DFT results

## Hf2CrN3 in Immm, (001) face, 9.2 Å film
PBEsol+SOC results
magnetic moment: 0.50 μB/atom